Formula & System & Method & Remark & Result \\
\hline
CF4 adsorbed on bare Ru(0001) & coverage 0.99 per nm², intact & r2SCAN+rVV10 & this method missed its lab check & adsorption energy (negative if bound) -0.24 eV \\
SiHI3 adsorbed on Si-terminated ZrSi2(021) (axes c < a < b) & - & r2SCAN+rVV10//rev-vdW-DF2 & the same calculation in rev-vdW-DF2 missed its lab check; some starts fell apart, so it may be short-lived & adsorption energy (negative if bound) -0.71 eV; formation energy (against HI(g), SiH4(g) and H2(g)) -2.81 eV \\
SiI$_4$ adsorbate on a fluorinated α-Al$_2$O$_3$(0001) slab, 15.3 bridging F atoms/nm² & coverage 0.73 per nm², intact & HSE06-D3//r2SCAN+rVV10 & not checked against measurements & adsorption energy (negative if bound) -0.72 eV \\
GeCl$_4$ on hydroxylated α-cristobalite SiO$_2$(101) with 4.9 Q3 silanols per nm² & coverage 0.61 per nm², intact & HSE06-D3//r2SCAN+rVV10 & the same calculation in r2SCAN+rVV10 missed its lab check & adsorption energy (negative if bound) -0.51 eV \\
Ti(N(CH3)2)2Cl2 adsorbed on Si-terminated C54-TiSi2(111) precovered with 17.6 Si per nm² & 1.36 nm² cell & optB88-vdW//rev-vdW-DF2 & the same calculation in rev-vdW-DF2 missed its lab check on clean surfaces; the surface itself rearranges; the layer rearranges into a lower form than its reference; the layer has a lower arrangement that the search missed; the search may have missed a lower arrangement of the layer & adsorption energy (negative if bound) -0.99 eV \\
CH2 adsorbed on bare Ir(111) & coverage 0.98 per nm², intact & r2SCAN+rVV10 & this method missed its lab check; at best metastable, as a reacted form is lower in r2SCAN+rVV10 & adsorption energy (negative if bound) -4.26 eV \\
NH$_3$ on CO-precovered Mo(110) (12.5 CO/nm²) & 1.12 nm² cell & RPBE//rev-vdW-DF2 & the same calculation in rev-vdW-DF2 missed its lab check on clean surfaces & adsorption energy (negative if bound) 0.25 eV; change in adsorption energy from the clean surface (positive if weaker) 0.91 eV \\
Hf(NEtMe)4 adsorbed on bare Si(100), with buckled dimers (p(2×2)) & coverage 0.42 per nm², intact & ωB97M-V//r2SCAN+rVV10 & the same calculation in r2SCAN+rVV10 missed its lab check & adsorption energy (negative if bound) -4.58 eV \\
acetylacetone (enol) adsorbed on bare monoclinic ZrO2(-111) & coverage 0.75 per nm², intact & RPA@PBEsol//r2SCAN+rVV10 & not checked against measurements; at best metastable, as a reacted form is lower in r2SCAN+rVV10 & adsorption energy (negative if bound) -1.63 eV \\
ZnEt2 adsorbed on bare monoclinic HfO2(-111) & coverage 0.76 per nm², intact & HSE06-D3//r2SCAN+rVV10 & not checked against measurements & adsorption energy (negative if bound) -1.67 eV \\
acetylacetone (enol) adsorbed on β-Si3N4(0001) with 6.0 NH2 and 6.0 NH per nm² & coverage 0.67 per nm², intact & RPA+rSE@PBEsol//r2SCAN+rVV10 & not checked against measurements; at best metastable, as a reacted form is lower in r2SCAN+rVV10 & adsorption energy (negative if bound) -0.49 eV \\
RuO4 adsorbed on bare W(110) & coverage 0.88 per nm², intact & r2SCAN+rVV10 & this method missed its lab check; partly dissociated, with a bond stretched by over 18%; at best metastable, as a reacted form is lower in r2SCAN+rVV10 & adsorption energy (negative if bound) -8.20 eV \\